Computed values

We ran r²SCAN on BaCuIn$_{3}$ [#107] and found that its rms electron speed at E$_{F}$ is 0.87 ×10⁶ m/s, its ω$_{log}$ is 9.5 meV, its coupling-weighted RMS phonon energy is 11 meV, its λ⟨(ħω)²⟩ is 48 meV², its median phonon energy weighted by α²F(ω)/ω is 9.9 meV and its high-energy cut-off of the phonon spectrum is 21 meV.
We ran r²SCAN on CaCu5-type SrCu$_{5}$ [#191] and found that its ħω_p is 5.9 eV, its rms electron speed at E$_{F}$ is 0.67 ×10⁶ m/s, its electronic density of states N(E$_{F}$) for both spin directions is 0.45 per eV per atom, its electron-phonon coupling parameter λ$_{ep}$ is 0.29, its transport electron-phonon coupling constant is 0.30 and its energy below which phonons contribute 50% of the transport coupling constant λ$_{tr}$ is 15 meV.
We ran r2SCAN+rVV10 on ordered SbTe$_{0.5}$Se$_{2.5}$ [#63] (remark: has imaginary modes) and found that its largest imaginary phonon frequency is -81 1/cm.
When RbI$_{3}$ [#62] is calculated with r2SCAN+rVV10, the constant-volume specific heat capacity at 298 K is 0.212 J/(g K).